DFT results

According to r²SCAN ΔSCF on r²SCAN+rVV10 geometries, a surface O atom (bonded to 2 Al, and to Mo of the adsorbate; 0.1 Å below the adsorbate-free surface's top heavy atom) beside the adsorbed product of the step MoCl5 → MoCl4* + Cl* on pristine α-Al2O3(0001) (areal coverage of 0.73 per square nanometer) (remark: its lab check passed, but had no case like this; the product may have lower forms) has an O 1s core ionization energy (relative to the vacuum level of the surface with no adsorbate, calibrated using one experimental peak) of 535.65 eV, an O 1s core-level shift with respect to the substrate line of 0.31 eV, a ΔBE_initial(O 1s) vs. substrate peak of 1.31 eV and a final-state (screening) contribution to the O 1s binding energy shift from the substrate line of -1.00 eV. At the r²SCAN ΔSCF on r²SCAN+rVV10 geometries level, a surface O atom (bonded to H and Si, and to Si of the adsorbate; donating an H bond to O; 0.1 Å below the adsorbate-free surface's top heavy atom) beside intact adsorbed SiF2 on OH-terminated amorphous SiO2 (4.1 OH nm⁻²) (areal coverage of 0.69 per square nanometer) (remark: its lab check passed, but had no case like this; one small patch, and a learned potential made the glass; the surface is metastable, as it has a lower form; at best metastable, as a reacted form is lower) shows an O 1s core ionization energy (relative to the vacuum level of the surface with no adsorbate, calibrated using one experimental peak) of 538.87 eV, an O 1s core-level shift with respect to the substrate line of 0.66 eV, a ΔBE_initial(O 1s) vs. substrate peak of 0.61 eV and a final-state (screening) contribution to the O 1s binding energy shift from the substrate line of 0.05 eV. At the HSE06 ΔSCF on r²SCAN+rVV10 geometries level, a surface O atom (bonded to O and 3 Hf; 2.2 Å below the adsorbate-free surface's top heavy atom; one of 2 alike) beside reacted ClF3 (split into ClF2 (on Hf) and F (on Hf)) on (-111)-oriented monoclinic HfO2 after surface hydroxylation (2.3 × 10¹⁴ terminal and 2.3 × 10¹⁴ bridging OH groups/cm²) (areal coverage of 0.76 per square nanometer) (remark: its lab check passed, but had no case like this; other products may be lower; less sure, as electrons probably drifted into a level that the hole pulls down) shows an O 1s core ionization energy (relative to the vacuum level of the surface with no adsorbate, calibrated using one experimental peak) of 537.73 eV and an O 1s core-level shift with respect to the substrate line of 2.53 eV.